Calculated properties

SevenNet-l3i5 (machine-learned potential) gives ordered Sc4Pt2CuZn0.5Cd0.5 (space group P2/m, monoclinic) (-2.4% biaxial strain in the (001) plane, other dimensions held) an energy relative to the unstrained cell of 17.28 meV/atom and a mean in-plane stress, positive in tension of -6.699 GPa.

PBEsol predicts that Ag15P4S16Cl3 (space group I-43d) (-1.5% biaxial strain in the (110) plane) (remark: doubtful: the cells may differ in a second way, such as a distortion that only some of them made, so their differences needn't come from the stated change) has an energy relative to the unstrained cell of -1.087 meV/atom and a mean in-plane stress, positive in tension of -0.150 GPa.

PBEsol predicts that Sn2Ge5Se7 (space group R-3m, rhombohedral) (+3% biaxial strain in the (0001) plane) has an energy relative to the unstrained cell of 11.97 meV/atom and a mean in-plane stress, positive in tension of 2.781 GPa.

MEAM (force field) gives Pd (space group Fm-3m, cubic) (-1.5% biaxial strain in the (111) plane) an energy relative to the unstrained cell of 6.588 meV/atom and a mean in-plane stress, positive in tension of -5.034 GPa.